[transition-state theory on optB88-vdW//r2SCAN+rVV10] a-SiO2 with a surface OH coverage of 4.1 per nm², reaction O-H* + RuO4 → O-RuO3(OH)* at a full inhibitor layer of butyltrihydroxysilane (bound by Si(nBu)(OH)3 + H* → SiC4H11O2* + H2O; 2.8 per nm²), less one molecule per cell,, A = 1.45 nm², P = 10 Pa (remark: not checked against measurements; one patch of a glass that a learned potential made; the slab has a lower form; with estimated vibrations): log10 of the rate constant of the reaction from the adsorbed state in s⁻¹ (250 °C) = 0.6